DFT results

r2SCAN+U gives LaCrSbO6 in Cc a modulus of elasticity in shear of 56 GPa and an elastic modulus of 148 GPa.

DD-r2SCANH with spin-orbit coupling predicts that MgCd2ZnTe4 in I-4 has an energy by which the lowest direct gap exceeds the band gap with the DD-r2SCANH functional of 0.00 eV.